* SrNdGaO4 (P4/nmm): r²SCAN ρ 6.29 g/cm3, E$_{hull}$ (compound itself excluded from the hull) 26 meV/atom
* tetragonal In$_3$AlN$_4$ (#121): r2SCAN+rVV10 ρ 6.34 g/cm3, E$_{hull}$ (compound itself excluded from the hull) 33 meV/atom, crystal binding energy relative to isolated atoms 4.36 eV/atom
* orthorhombic NiCrO$_4$ (nickel(II) chromate) (#63): r2SCAN+U ρ 4.19 g/cm3, E$_{hull}$ (compound itself excluded from the hull) -105 meV/atom
* cubic ScTiC (#216): GGA-PBEsol ρ 3.90 g/cm3, E$_{hull}$ (compound itself excluded from the hull) 85 meV/atom, electronic DOS g(E$_F$) 0.77 per eV per atom
* SrRh2Bi2 (P4/nmm): r2SCAN+rVV10 ρ 9.94 g/cm3, E$_{hull}$ (compound itself excluded from the hull) 22 meV/atom, crystal binding energy relative to isolated atoms 4.21 eV/atom, electronic DOS g(E$_F$) 0.54 per eV per atom
* T2-phase Ta$_5$GeB$_2$: r²SCAN ρ 14.64 g/cm3, E$_{hull}$ (compound itself excluded from the hull) -45 meV/atom, crystal binding energy relative to isolated atoms 7.66 eV/atom, electronic DOS g(E$_F$) 0.30 per eV per atom
* hexagonal Pr$_4$Ru$_3$Rh$_{12}$Hg$_9$B$_8$ (#191): r²SCAN ρ 11.06 g/cm3, electronic DOS g(E$_F$) 0.439 per eV per atom
* Ir2Zn2Al (I4/mmm): r²SCAN ρ 13.38 g/cm3, E$_{hull}$ (compound itself excluded from the hull) 39 meV/atom, crystal binding energy relative to isolated atoms 4.73 eV/atom, electronic DOS g(E$_F$) 0.16 per eV per atom
* γ-NaV$_2$O$_5$: r²SCAN ρ 3.26 g/cm3, E$_{hull}$ (compound itself excluded from the hull) -15 meV/atom, crystal binding energy relative to isolated atoms 5.65 eV/atom [expt.: NaV2O5 (α', Pmn21): density 3.42 g/cm³ (directly measured density)]
* orthorhombic BaGe$_2$ (barium digermanide) (#62): GGA-PBEsol ρ 5.42 g/cm3, E$_{hull}$ (compound itself excluded from the hull) 12 meV/atom [expt.: density 5.14 g/cm³ (orthorhombic BaSi2 type)]
* orthorhombic SiC (carborundum) (#62): r²SCAN ρ 3.19 g/cm3, E$_{hull}$ (compound itself excluded from the hull) 35 meV/atom, crystal binding energy relative to isolated atoms 6.41 eV/atom [expt.: SiC (4-layer polytype, P63mc): density 3.2 g/cm³ (ceramic, sintered, mixed 4H/6H, powder with 1.69 wt% O); SiC (phase not stated): cohesive energy 6.34 eV per atom (bulk 3D crystal)]
* monoclinic Ga$_3$AsSe$_3$ (#8): r2SCAN+rVV10 ρ 5.13 g/cm3, E$_{hull}$ (compound itself excluded from the hull) 10 meV/atom, crystal binding energy relative to isolated atoms 3.51 eV/atom